orthorhombic Si2N2O (Cmc2_1), arsenic substituting for oxygen (AsO), 1 out of 6; LDA; calculated widest gap near the Fermi level 3.137 eV; calculated gap between filled and empty levels 0.432 eV
luzonite-type In0.25Ga0.75P, silicon substituting for phosphorus (SiP), with 25% silicon; PBE; lattice constant a 5.654 Å; mean distance from the doped site to its 4 nearest neighbours 2.459 Å; change in volume per atom 1.960 %